Computed values

At the DFT-HSE06 level, the (101) surface plane of Ruddlesden-Popper Ba₂ZrO₄ [I4/mmm, tetragonal] (terminated by half a layer of O over Ba, from the bulk band edges) shows an ionization energy of 4.99 eV.
At the DFT-r2SCAN level, the (01-12) surface of Ba2CaC6O6N6 [R-3] (ending in O (out of BaO) over Ba (out of BaO) and C, from the bulk band edges) shows an ionization energy of 6.58 eV.
At the DFT-r2SCAN level, the (110) surface plane of orthorhombic ruthenium ditelluride (terminated by Te over Te and 2 Ru, from the bulk band edges) shows an ionization energy of 4.95 eV.
At the r²SCAN+rVV10 level, the (110) surface plane of Ba₃ZrS₅ [I4/mcm, tetragonal] (terminated by Ba₂S₂ over BaS₂, from the bulk band edges) shows an ionization energy of 4.63 eV.
According to r²SCAN+U, the (10-11) surface of NiAs2O6 [P-31m] (ending in O over O and As, from the bulk band edges) has an ionization energy of 8.36 eV.
According to DFT-HSE06, the (110) surface of Ba2ZnGe2O7 [P-421m] (ending in GeO over 2 O, from the bulk band edges) has an ionization energy of 7.68 eV.
At the r²SCAN+U level, the (001) surface plane of CaNiP₂O₇ [P1̄, triclinic] (terminated by 2 O over O, from the bulk band edges) shows an ionization energy of 7.78 eV.
At the DFT-HSE06 level, the (101̄1) surface plane of Nb₂Ru₃Ge₂ [R3m, rhombohedral] (terminated by Ge over Ru, Nb, Ru, Ge and Ru, from the bulk band edges) shows an ionization energy of 4.61 eV.
According to r²SCAN+rVV10, the (001) surface plane of K₂PdSe₂ [Immm, orthorhombic] (terminated by K over PdSe₂, from the bulk band edges) has an ionization energy of 2.56 eV.
According to DFT-HSE06, the (112̄2) surface plane of ferric selenite (Fe₂(SeO₃)₃) [P6₃/m, hexagonal] (terminated by O (out of SeO) over 2 O (out of 3 O), SeO, 2 Fe (out of Fe₂SeO), SeO (out of Fe₂SeO), O (out of 3 O), Se (out of SeO) and O, from the bulk band edges) has an ionization energy of 7.60 eV.
According to DFT-r2SCAN, the (100) surface plane of Ba₂Cd(HPO₄)₂(H₂PO₄)₂ [P2₁/c, monoclinic] (terminated by HO (out of HO₂) over H, half a layer of O, half a layer of O, P, O (out of HO₂) and H, from the bulk band edges) has an ionization energy of 7.81 eV.
At the DFT-r2SCAN level, the (110) surface plane of CaNbO₄ [P1̄, triclinic] (terminated by O over O and CaNb, from the bulk band edges) shows an ionization energy of 6.42 eV.
According to DFT-r2SCAN, the (102) surface plane of Ca₄(CN₂)N₂ [Pnma, orthorhombic] (terminated by N (out of CaN₂) over C (out of CaC), Ca (out of CaC), CaN, CaCN₂, CaN (out of CaN₂) and N, from the bulk band edges) has an ionization energy of 3.75 eV.
At the r²SCAN+rVV10 level, the (0001) surface plane of beta-indium monoselenide (terminated by Se over In, from the bulk band edges) shows an ionization energy of 5.54 eV.
According to DFT-HSE06, the (001) surface plane of potassium strontium phosphate (KSrPO₄) [Pnma, orthorhombic] (terminated by Sr over 2 O, from the bulk band edges) has an ionization energy of 5.70 eV.
According to DFT-r2SCAN, the (100) surface of Bi6Cr2O15 [Ccc2] (ending in half a plane of O over O, from the bulk band edges) has an ionization energy of 6.94 eV.
At the DFT-HSE06 level, the (100) surface of BaNi2S4 [P21/m] (ending in S over S and 2 Ni, from the bulk band edges) shows an ionization energy of 6.14 eV.
At the DFT-HSE06 level, the (001) surface plane of C₄H₆O₇Sr [P2₁, monoclinic] (terminated by H (out of HO) over half a layer of O, H, Sr, half a layer of O, O (out of HO) and O, from the bulk band edges) shows an ionization energy of 6.63 eV.
At the DFT-HSE06 level, the (001) surface plane of Hf₂Pt₂InSb [I4̄2d, tetragonal] (terminated by Hf₂InSb over 2 Pt, from the bulk band edges) shows an ionization energy of 4.52 eV.
According to DFT-r2SCAN, the (110) surface plane of wurtzite-stannite Cu₂MgSiSe₄ (terminated by MgSe over CuSe, from the bulk band edges) has an ionization energy of 4.98 eV.
According to DFT-r2SCAN, the (100) surface of orthorhombic LaInO3 [Pnma] (ending in 2 O over LaO, from the bulk band edges) has an ionization energy of 6.10 eV.
At the DFT-HSE06 level, the (011) surface of C3H9AsN6O4 [P-1] (ending in H over H2O2, from the bulk band edges) shows an ionization energy of 6.93 eV.
At the r²SCAN+rVV10 level, the (010) surface of Si2NCl5 [P21/c] (ending in Cl over Cl and Cl, from the bulk band edges) shows an ionization energy of 7.72 eV.
According to DFT-r2SCAN, the (11-20) surface of Sr3CoIrO6 [R-3c] (ending in 2 Sr over 2 O, from the bulk band edges) has an ionization energy of 2.28 eV.
According to DFT-HSE06, the (100) surface plane of TiAuIn [F4̄3m, cubic] (terminated by Au over TiIn, from the bulk band edges) has an ionization energy of 4.92 eV.
At the DFT-HSE06 level, the (100) surface plane of Ca₄Ru₂O₉ [P2₁/c, monoclinic] (terminated by half a layer of Ca over O and Ca, from the bulk band edges) shows an ionization energy of 3.81 eV.
At the r²SCAN+U level, the (112̄0) surface plane of FeAlF₆ [R3̄, rhombohedral] (terminated by F over F, F and FeAl, from the bulk band edges) shows an ionization energy of 11.85 eV.
According to DFT-HSE06, the (001) surface plane of Ge₅Si₁₁ [Cm, monoclinic] (terminated by half a layer of Ge over Ge and Ge, from the bulk band edges) has an ionization energy of 4.86 eV.
At the DFT-HSE06 level, the (103) surface of Ba2NiF6 [I4/mmm] (ending in half a plane of F over F and F, from the bulk band edges) shows an ionization energy of 8.14 eV.
At the r²SCAN+U level, the (100) surface plane of laihunite (Fe₃Si₂O₈) (terminated by O over FeSiO₂, from the bulk band edges) shows an ionization energy of 6.84 eV.
At the DFT-HSE06 level, the (101̄4) surface plane of ilmenite-type zinc metastannate [R3̄, rhombohedral] (terminated by O over 2 O, from the bulk band edges) shows an ionization energy of 8.64 eV.
At the r²SCAN+rVV10 level, the (101) surface plane of CuGaGeTe₄ [I4̄, tetragonal] (terminated by Te over Ge, from the bulk band edges) shows an ionization energy of 5.42 eV.